Compound; Symmetry; Theory; Absorptive part of the interband relative permittivity at 0.5 eV; Absorptive part of the interband relative permittivity at 0.75 eV; Absorptive part of the interband relative permittivity at 1 eV; Absorptive part of the interband relative permittivity at 1.25 eV; Absorptive part of the interband relative permittivity at 1.5 eV; Absorptive part of the interband relative permittivity at 2 eV
orthorhombic Ag3AuCa4; Pmm2, no. 25; DFT (r2SCAN); 38; 43; 26; 17; 11; 9.7